First-principles data

a (010)-oriented monoclinic Re₄KRbAs₄ surface (space group #12) (slab thickness = 5.9 Å) was studied in LDA, where its average distance from each atom to its closest neighbor equals 2.654 Å, its film thickness t from the outermost nuclear positions equals 4.749 Å and its shortest interatomic distance equals 2.439 Å.

Within r2SCAN, a (010)-oriented monoclinic Ga₂AlLi₃S₃Se₃ surface (space group #8) (slab thickness = 16.5 Å) is found to have an average distance from each atom to its closest neighbor of 2.410 Å, a film thickness t from the outermost nuclear positions of 15.31 Å and a shortest interatomic distance of 2.273 Å.

Within r2SCAN+D3(BJ), a sheet of Sn2S3Se (space group Cm) (2 layers) is found to have an average distance from each atom to its closest neighbor of 2.592 Å, an out-of-plane distance between the outermost atoms of 9.132 Å and an average layer-to-layer distance of 6.056 Å.

Within PBEsol, a (112̄0)-oriented rhombohedral FeCu surface (space group #166) (slab thickness = 7.4 Å) is found to have an average distance from each atom to its closest neighbor of 2.406 Å, a film thickness t from the outermost nuclear positions of 6.084 Å and a shortest interatomic distance of 2.356 Å.

Within rev-vdW-DF2, a sheet of BAs (space group P63/mmc) (2 layers) is found to have an average distance from each atom to its closest neighbor of 1.958 Å, an out-of-plane distance between the outermost atoms of 3.736 Å and an average layer-to-layer distance of 3.726 Å.

Within PBEsol, a (101̄0)-oriented hexagonal CuO surface (space group #186) (slab thickness = 10.6 Å) is found to have an average distance from each atom to its closest neighbor of 1.879 Å, a film thickness t from the outermost nuclear positions of 8.940 Å and a shortest interatomic distance of 1.814 Å.

Within r2SCAN, the (110) surface of NiRu (space group P4/mmm) (9.0 Å film) is found to have an average distance from each atom to its closest neighbor of 2.506 Å, a film thickness t from the outermost nuclear positions of 7.146 Å and a shortest interatomic distance of 2.478 Å.

Within PBEsol, a (100)-oriented monoclinic TaTiGe₂Si₂ surface (space group #5) (slab thickness = 4.3 Å) is found to have an average distance from each atom to its closest neighbor of 2.546 Å, a film thickness t from the outermost nuclear positions of 2.566 Å and a shortest interatomic distance of 2.464 Å.

Within PBE, a (100)-oriented monoclinic Ni₃Pd₂ surface (space group #12) (slab thickness = 7.4 Å) is found to have an average distance from each atom to its closest neighbor of 2.519 Å, a film thickness t from the outermost nuclear positions of 6.433 Å and a shortest interatomic distance of 2.494 Å.

Within PBEsol, a (100)-oriented tetragonal Al₃Zr surface (slab thickness = 8.0 Å) is found to have an average distance from each atom to its closest neighbor of 2.813 Å, a film thickness t from the outermost nuclear positions of 6.268 Å and a shortest interatomic distance of 2.775 Å.

The (100) surface of Nb2CN (space group Imm2) (4.5 Å film) was studied in PBE, where its average distance from each atom to its closest neighbor equals 2.100 Å, its film thickness t from the outermost nuclear positions equals 2.786 Å and its shortest interatomic distance equals 2.031 Å.

a (100)-oriented tetragonal Pd₂ThSi₂ surface (space group #139) (slab thickness = 8.4 Å) was studied in r2SCAN, where its average distance from each atom to its closest neighbor equals 2.547 Å, its film thickness t from the outermost nuclear positions equals 6.529 Å and its shortest interatomic distance equals 2.357 Å.

An isolated sheet of berndtite (SnS₂) (space group #164) (number of layers: 3) was studied in PBE+D3(BJ), where its average distance from each atom to its closest neighbor equals 2.583 Å, its out-of-plane distance between the outermost atoms equals 14.60 Å and its average layer-to-layer distance equals 5.818 Å.

Within PBEsol, a (112̄0)-oriented anti-NiAs-type NbN surface (slab thickness = 4.4 Å) is found to have an average distance from each atom to its closest neighbor of 2.028 Å, a film thickness t from the outermost nuclear positions of 2.885 Å and a shortest interatomic distance of 1.996 Å.

a (110)-oriented tetragonal ordered PbS₀.₈Se₀.₂ surface (space group #139) (slab thickness = 5.9 Å) was studied in LDA, where its average distance from each atom to its closest neighbor equals 2.695 Å, its film thickness t from the outermost nuclear positions equals 2.914 Å and its shortest interatomic distance equals 2.665 Å.

Within PBEsol, a (001) slab of TiGe₂ (about 11 Å thick, with molybdenum in place of the outermost titanium) is found to have an average distance from each atom to its closest neighbor of 2.579 Å, an out-of-plane distance between the outermost atoms of 9.048 Å and a shortest interatomic distance between a substituted site and the remainder of the film of 2.468 Å.